Task: estimate the r2SCAN result for a (100)-oriented AuPdPtTi surface in #119 (thickness t = 3.9 Å).
Answer: electron work function 5.1 eV

Task: estimate the HISS result for the (110) surface of Ti5WCo4 in P4/mmm (4.3 Å film).
Answer: electron work function 4.3 eV

Task: estimate the r2SCAN+SOC result for a (001)-oriented CuZrSi surface in #62 (thickness t = 14.4 Å).
Answer: electron work function 3.4 eV

Task: estimate the r2SCAN result for a (100)-oriented ZnNiHf2N surface in #129 (thickness t = 8.5 Å).
Answer: electron work function 3.8 eV

Task: estimate the PBEsol result for a (110)-oriented Ni2Fe2Mn surface in #123 (thickness t = 5.2 Å) (remark: doubtful).
Answer: electron work function 4.6 eV

Q: What does HSE06 give for the (10-10) surface of Co2Ni2Cu in P-3m1 (4.3 Å film)?
A: The electron work function is 4.1 eV.

Q: What does MGGAC give for a (001)-oriented RhHfAs surface in #62 (thickness t = 11.3 Å)?
A: The electron work function is 4.1 eV.

Q: What does HSE06 give for a (100)-oriented Bi4ZnMgSr2 surface in #119 (thickness t = 6.8 Å)?
A: The electron work function is 4.2 eV.

Q: What does BLYP give for a (110)-oriented Ir4TiSc3 surface in #123 (thickness t = 10.9 Å)?
A: The electron work function is 3.3 eV.

Q: What does r2SCAN give for a (101)-oriented Tl2Pd surface in #140 (thickness t = 8.7 Å)?
A: The electron work function is 3.9 eV.

Q: What does LDA give for a slab cut parallel to the (100) plane of Nb2HfSi2 (thickness ≈ 10 Å, indices referred to the ordered cell, Ta substituted for the outermost Nb)?
A: The electron work function is 4.6 eV.

Task: estimate the PBEsol result for the (010) surface of VMo3 in Immm (10.9 Å film).
Answer: electron work function 4.7 eV

Task: estimate the r2SCAN result for the (100) surface of Ag2Al in P4/nmm (5.7 Å film).
Answer: electron work function 4.4 eV

Q: What does PBEsol give for the (010) surface of Zr3TaN2 in Cmcm (11.0 Å film)?
A: The electron work function is 3.7 eV.

Q: What does PBEsol give for the (010) surface of HfTiBi in Pnma (7.6 Å film)?
A: The electron work function is 3.7 eV.

Task: estimate the r2SCAN result for the (11-20) surface of Co2NiCu in R3m (6.2 Å film).
Answer: electron work function 4.5 eV